{"compound": "tetragonal CHN", "system": "at 0.5 GPa", "method": "HSE06+D3", "lowest optical phonon at the zone centre (negative if imaginary) [cm⁻¹]": 225.1}
{"compound": "Ca2Cu2ZnO2S2", "space_group": "I4/mmm", "method": "MACE-MPA-0 (machine-learned potential)", "lowest optical phonon at the zone centre (negative if imaginary) [cm⁻¹]": -44.27}
{"compound": "HgZnSSe", "space_group": "R3m", "method": "Stillinger-Weber (force field)", "lowest optical phonon at the zone centre (negative if imaginary) [cm⁻¹]": 74.97}
{"compound": "Au₂BaSi", "space_group": "No. 160", "method": "MACE-MPA-0 (machine-learned potential)", "lowest optical phonon at the zone centre (negative if imaginary) [cm⁻¹]": 63.48}
{"compound": "C₂H₁₀N₂O₅", "space_group": "No. 18", "system": "at 4 GPa", "method": "PET-MAD-S 1.6+D3(BJ) (machine-learned potential)", "lowest optical phonon at the zone centre (negative if imaginary) [cm⁻¹]": 66.65}
{"compound": "GaPtSc₂", "space_group": "No. 123", "method": "MACE-MPA-0 (machine-learned potential)", "lowest optical phonon at the zone centre (negative if imaginary) [cm⁻¹]": 86.78}
{"compound": "ZnSr₂O₃", "space_group": "No. 164", "method": "DFT (LDA)", "lowest optical phonon at the zone centre (negative if imaginary) [cm⁻¹]": 64.85}
{"compound": "GeSiO4", "space_group": "I41md", "system": "-1.5% biaxial strain in the (001) plane", "method": "DFT (PBEsol)", "lowest optical phonon at the zone centre (negative if imaginary) [cm⁻¹]": 176.8, "mean electronic relative permittivity": 3.890, "long-wavelength refractive index (mean over directions)": 1.972, "birefringence (extraordinary less ordinary index)": 0.080}
{"compound": "Si3As4", "space_group": "P-43m", "system": "-4.5% uniaxial strain along [111], other dimensions held", "method": "DFT (r2SCAN)", "lowest optical phonon at the zone centre (negative if imaginary) [cm⁻¹]": 99.38}
{"compound": "Sn₃CoAgAu₇", "space_group": "No. 44", "method": "PET-OMat-S (machine-learned potential)", "lowest optical phonon at the zone centre (negative if imaginary) [cm⁻¹]": 14.68}
{"compound": "La₄Se₃", "space_group": "No. 166", "method": "rev-vdW-DF2", "lowest optical phonon at the zone centre (negative if imaginary) [cm⁻¹]": 47.10}
{"compound": "PbSrSSe", "space_group": "No. 160", "method": "DFT (r2SCAN)", "lowest optical phonon at the zone centre (negative if imaginary) [cm⁻¹]": 50.90}
{"compound": "K₅HBr₄", "space_group": "No. 166", "method": "PET-MAD-S 1.6 (machine-learned potential)", "lowest optical phonon at the zone centre (negative if imaginary) [cm⁻¹]": 34.59}
{"compound": "C₅₂H₄₆O₄", "space_group": "No. 2", "system": "at 1 GPa", "method": "r2SCAN+D3(BJ)", "lowest optical phonon at the zone centre (negative if imaginary) [cm⁻¹]": 44.82}
{"compound": "YAg", "space_group": "Cmcm", "method": "DFT (PBEsol)", "lowest optical phonon at the zone centre (negative if imaginary) [cm⁻¹]": 90.14}
{"compound": "TaNi7", "space_group": "Fm-3m", "method": "DFT (PBEsol)", "lowest optical phonon at the zone centre (negative if imaginary) [cm⁻¹]": 102.2}
{"compound": "Al₂MoTi₃", "space_group": "No. 65", "method": "DFT (PBEsol)", "lowest optical phonon at the zone centre (negative if imaginary) [cm⁻¹]": 119.8}
{"compound": "Ta₄B₃P", "space_group": "No. 166", "method": "PET-MAD-S 1.6 (machine-learned potential)", "lowest optical phonon at the zone centre (negative if imaginary) [cm⁻¹]": 85.48}
{"compound": "In₅P₂As₂Sb", "space_group": "No. 5", "method": "MACE-MPA-0 (machine-learned potential)", "lowest optical phonon at the zone centre (negative if imaginary) [cm⁻¹]": 58.68}
{"compound": "ZrPdGe", "space_group": "P63mc", "method": "DFT (PBEsol)", "lowest optical phonon at the zone centre (negative if imaginary) [cm⁻¹]": 105.5}
{"compound": "La4Al3In", "space_group": "C2/m", "method": "hybrid DFT (HSE06)", "lowest optical phonon at the zone centre (negative if imaginary) [cm⁻¹]": 59.52}
{"compound": "FeAg₈", "space_group": "No. 139", "method": "DFT (r2SCAN)", "remark": "not the ground state; doubtful: the run may have ended in a false, metastable or unconverged electronic or spin state", "lowest optical phonon at the zone centre (negative if imaginary) [cm⁻¹]": -176.2}
{"compound": "Zr3AlP", "space_group": "Cmcm", "method": "PET-MAD-S 1.6 (machine-learned potential)", "lowest optical phonon at the zone centre (negative if imaginary) [cm⁻¹]": 93.49}
{"compound": "Ni₃Co₆MoTi₂", "space_group": "No. 160", "method": "SevenNet-l3i5 (machine-learned potential)", "lowest optical phonon at the zone centre (negative if imaginary) [cm⁻¹]": 86.83}